Calculated properties

formula & symmetry & theory & result \\
\hline
ThSi₂N₄ & I4̄ & r2SCAN & average volume per atom 13.1 Å³ per atom \\
Li₃NaCsCl₅ & Pm & r2SCAN & ε_inf 2.44; lowest zone-centre optical mode frequency 46 cm-1; highest zone-centre phonon wavenumber with the longitudinal-optical (LO) correction 445 cm-1; mean polar phonon frequency 106 cm-1 \\